With one-shot HSE06 on r2SCAN+rVV10 orbitals and geometries, we obtain for a T-phase (P42/nmc) ZrO2 (101) film with 6 layers of metal ions and vacuum on both sides (indexed on a 3.6 × 3.6 × 5.2 Å cell, 1×2 cell, bare, doped with 2 La for Zr and 1 O vacancy per 91 Å² cell, dopants in the middle layers) (remark: not checked against measurements; the doped film is only metastable) a La dopant formation energy with hexagonal La2O3 as source and monoclinic ZrO2 as sink of 0.223 eV per La. With r2SCAN on r2SCAN+rVV10 geometries, we obtain for a T-phase (P42/nmc) Hf0.5Zr0.5O2 (101) film with 6 layers of metal ions and vacuum on both sides (indexed on a 3.6 × 3.6 × 5.2 Å cell, Hf and Zr in alternate planes, 1×2 cell, bare, doped with 2 La for Hf and 1 O vacancy per 90 Å² cell, dopants in the outermost cation layer at the face with the lower vacuum level before doping) (remark: not checked against measurements) a La dopant formation energy with hexagonal La2O3 as source and monoclinic HfO2 as sink of -1.531 eV per La and a change in vacuum level difference upon doping (initially higher-E_vac face minus initially lower-E_vac face) of 0.67 eV.